Simulation summary

- Fm-3m NaCl(110)/Pnma CaZrO3(100), fit 3: r2SCAN+rVV10 work of separation 0.982 J/m², shortest distance across 2.15 Å, interface dipole -0.997 eV
- two-layer PtSe2: r2SCAN+rVV10 (remark: this method failed a lab check: work of separation) work of separation 0.337 J/m²
- Sc(0001)/C-ended Ti3AlC(001) (antiperovskite type) interface: r2SCAN+rVV10 work of separation 3.31 J/m², work of adhesion (at most twice the metal's surface energy) 3.00 J/m², contact angle 0 degrees, spacing 2.09 Å
- P42/mnm TaO2(100)/R-3c Al2O3(0001): r2SCAN+rVV10 (remark: this method failed a lab check: work of separation) work of separation 0.797 J/m²
- Fm-3m ZrO2(111)/P63/mmc Sc2O2S(0001): r2SCAN+rVV10 work of separation 2.27 J/m², shortest distance across 2.10 Å, interface dipole 0.678 eV
- Fm-3m BaF2(110) on P2/c InNbO4(110), fit 2: r2SCAN+rVV10 work of separation 0.606 J/m², shortest distance across 2.14 Å, interface dipole -2.00 eV
- I41/amd TiO2(101)/R-3m MgB9N(10-11): r2SCAN+rVV10 work of separation 2.19 J/m², shortest distance across 1.41 Å, interface dipole 0.721 eV
- P42/mnm RuO2(101) on Pm-3m SrMg(110), fit 2: r2SCAN+rVV10 work of separation 3.27 J/m², shortest distance across 1.93 Å, contact potential 2.35 eV